Simulation summary

Within r2SCAN+rVV10, a surface O atom (bonded to 3 Ti, and to Hf of the adsorbate; 0.8 Å below the adsorbate-free surface's top heavy atom) beside intact adsorbed HfCl4 on bare, unpassivated (101) surface of the anatase polymorph of TiO₂ (areal coverage of 0.86 per square nanometer) is found to have a shortest bond length O-Ti of 1.96 Å, a longest bond length O-Ti of 2.03 Å and a bond length O-Hf (to the adsorbate) of 2.81 Å.